crystal & symmetry & case & theory & lowest zone-centre optic mode frequency (negative when imaginary) [cm⁻¹] \\
\hline
Zn$_{5}$Pb & #155 & on the lattice of Ni5Pb & DFT-PBEsol & -31.07 \\
PbLaAgSeTe$_{2}$ & #63 & - & DFT-r2SCAN & -31.62 \\